At the ωB97X-D3(BJ) level, ligand exchange between MoI$_{4}$ and SiH$_{3}$N(CH$_{3}$)$_{2}$ to give Mo(N(CH$_{3}$)$_{2}$)I3 and SiH$_{3}$I in the gas phase shows a r(Mo–N) for the bond formed in the first product of 1.85 Å, a MBO(Mo–N) for the new bond in the first product of 1.22, a charge on Mo in the first product from Hirshfeld population analysis of 0.44 e, a Si–I internuclear separation for the new bond in the second-listed product of 2.42 Å, a Mayer bond order between the newly bonded Si and I atoms in the second product of 1.14 and a charge on the silicon centre in the second product by Hirshfeld partitioning of 0.28 e.
At the ωB97X-D3(BJ) level, the reactant complex of the gas-phase protolysis Mo((CH3)3CN)2(N(CH3)2)2 + HCOOH → Mo((CH3)3CN)2(N(CH3)2)(HCOO) + HN(CH3)2 (singlet) shows a Mo–N distance (bond broken in the reaction) of 2.02 Å, a Mayer bond order (MBO) of the Mo–N bond cleaved during the reaction of 0.69, a H–O distance (bond broken in the reaction) of 1.03 Å, a Mayer bond order (MBO) of the H–O bond cleaved during the reaction of 0.83, a Mo–O separation for the bond created by the reaction of 3.78 Å and a bond order (Mayer) of the Mo–O bond formed on going from reactants to products of 0.02.
At the ωB97X-D3(BJ) level, the product complex of the gas-phase reaction Mo(N(CH3)2)4 + SiH(NH2)3 → MoH(N(CH3)2)3 + Si(NH2)3(N(CH3)2) (singlet; second reactant: a molecular model of a hydride on nitride; surface modeled: silicon nitride) shows a Mo–N distance (bond broken in the reaction) of 3.80 Å, a Mayer bond order (MBO) of the Mo–N bond cleaved during the reaction of 0.00, a Si–H distance (bond broken in the reaction) of 2.88 Å, a Mayer bond order (MBO) of the Si–H bond cleaved during the reaction of 0.04, a Mo–H separation for the bond created by the reaction of 1.71 Å and a bond order (Mayer) of the Mo–H bond formed on going from reactants to products of 0.93.
According to ωB97X-D3(BJ), MoOCl₃(g) + (CH₃)₂NNH₂(g) → MoO(CH₃N(CH₃)NH)Cl₂(g) + HCl(g) has a r(Mo–N) for the bond formed in the first product of 2.00 Å, a MBO(Mo–N) for the new bond in the first product of 1.42, a charge on Mo in the first product from Hirshfeld population analysis of 0.70 e, a H–Cl internuclear separation for the new bond in the second-listed product of 1.28 Å and a Mayer bond order between the newly bonded H and Cl atoms in the second product of 0.99.